Calculated properties

compound & symmetry & method & result & experiment \\
\hline
CoFe4GeO8 & Imm2 & r²SCAN+U & mass per unit volume 5.33 g cm⁻³; E_compound − E_competing phases 63 meV/atom & - \\
Rh₅Be₄Ge & Cmmm & r²SCAN & mass per unit volume 9.19 g cm⁻³; E_compound − E_competing phases 41 meV/atom; cohesion energy 5.26 eV/atom; Fermi-level density of states 0.24 per eV per atom & - \\
MnTc₂N₃ & P4/mmm & r²SCAN & mass per unit volume 7.68 g cm⁻³; E_compound − E_competing phases 182 meV/atom; cohesion energy 5.14 eV/atom; Fermi-level density of states 0.46 per eV per atom & - \\
Ta₅Sb₄ & I4/m & GGA-PBE & mass per unit volume 12.07 g cm⁻³; E_compound − E_competing phases -45 meV/atom; cohesion energy 5.88 eV/atom; Fermi-level density of states 0.42 per eV per atom & - \\
MnClF & Pmn2₁ & r²SCAN & mass per unit volume 3.62 g cm⁻³; E_compound − E_competing phases 53 meV/atom; cohesion energy 4.00 eV/atom & - \\
Sr2NbMoO6 & P63/mmc & r²SCAN+rVV10 & mass per unit volume 5.84 g cm⁻³; E_compound − E_competing phases 43 meV/atom; cohesion energy 6.31 eV/atom & - \\
Na₃UN₃ & Pm3̄m & GGA-PBE & mass per unit volume 5.82 g cm⁻³; E_compound − E_competing phases 70 meV/atom; cohesion energy 4.14 eV/atom & - \\
Mo₅P₄ & I4/m & GGA-PBE & mass per unit volume 7.06 g cm⁻³; E_compound − E_competing phases 58 meV/atom; cohesion energy 5.61 eV/atom; Fermi-level density of states 0.40 per eV per atom & - \\
θ-dinickel silicide & - & r²SCAN & mass per unit volume 7.56 g cm⁻³; E_compound − E_competing phases 50 meV/atom; cohesion energy 5.14 eV/atom; Fermi-level density of states 0.56 per eV per atom & density = 7.88 g/cm³ (θ, hexagonal, X-ray) \\
SrB₂C₆ & P6/mmm & LDA & mass per unit volume 2.79 g cm⁻³; Fermi-level density of states 0.033 per eV per atom & - \\
Zr₂NBr₂ & P3̄m1 & rev-vdW-DF2 & mass per unit volume 6.05 g cm⁻³; E_compound − E_competing phases 4 meV/atom; Fermi-level density of states 0.28 per eV per atom & - \\
CsCl-type lanthanum arsenide & - & r²SCAN+rVV10 & mass per unit volume 6.87 g cm⁻³; E_compound − E_competing phases 382 meV/atom; cohesion energy 5.10 eV/atom; Fermi-level density of states 0.26 per eV per atom & LaAs (Fm-3m): cohesive energy = 1039 kJ/mol, or 5.384 eV per atom (heats of formation) \\